rhombohedral tungsten trioxide [R-3c]
functional: RPA@r2SCAN
ΔEf: -2.10 eV atom⁻¹
lab value: WO3 (P21/c): formation enthalpy = -201.45 kcal/mol (298 K, yellow form)

tetragonal Ca3W2N6 [I4/mmm], +1% (001) biaxial strain
functional: DFT-r2SCAN
cell parameter a: 3.932 Å
c: 19.59 Å
theoretical density: 6.270 g cm⁻³
mean nearest-neighbor separation: 2.056 Å
shortest W–neighbor distance in the first coordination shell: 1.806 Å
longest W–X distance (X = first-shell neighbor): 2.004 Å

Ca4ZnO5 [I4]
functional: DFT-HSE06
calculated band-gap energy: 4.81 eV

rhombohedral Ba2AuO2I [R-3m]
functional: DFT (LDA)
remark: doubtful
orientationally averaged effective hole mass (harmonic average): 3.354 m_e

orthorhombic TaW2Al6 [C222]
functional: OFR2
V/N: 15.5 A^3/atom

monoclinic Ca3Cd2As4 [C2/m]
functional: DFT-r2SCAN
Debye temperature from elastic constants: 272.3 K

tetragonal V2Mn [I4/mmm]
functional: MACE-MPA-0 (machine-learned potential)
shear modulus (VRH average): 100.3 GPa
VRH-averaged elastic modulus E: 262.2 GPa
c11: 406.9 GPa
c12: 146.8 GPa
c13: 135.4 GPa
c33: 388.9 GPa

orthorhombic W2CoAg [Pmm2], under 4 GPa
functional: DFT-PBEsol
V/N: 14.1 A^3/atom